Computed values

Calculations on MoO$_{2}$⁻ formation by electron attachment to gas-phase MoO$_{2}$F with loss of a neutral fluorine atom with PBE0-D3(BJ)//ωB97X-D3(BJ) (remark: not checked against measurements) yield a thermodynamic threshold energy at 0 K of 3.69 eV.
Calculations on the gas-phase dissociative ionization e⁻ + 2-C4F6 → CF3CC + CF3⁺ + 2 e⁻ (parent molecule: hexafluoro-2-butyne) with r2SCAN-D4//ωB97X-D3(BJ) yield a thermodynamic threshold energy at 0 K of 14.20 eV.
Calculations on the gas-phase dissociative electron attachment e⁻ + NMe2Pr → CH2NMe2 + C2H5⁻ (parent molecule: N,N-dimethylpropylamine) with ωB97M-V//ωB97X-D3(BJ) (remark: not checked against measurements) yield a thermodynamic threshold energy at 0 K of 3.58 eV.
With PBE0-D3(BJ)//ωB97X-D3(BJ), we obtain for the gas-phase dissociative ionization e⁻ + ZrCl2(OMe) → ZrCl2⁺ + OCH3 + 2 e⁻ (remark: not checked against measurements) a thermodynamic threshold energy at 0 K of 12.30 eV.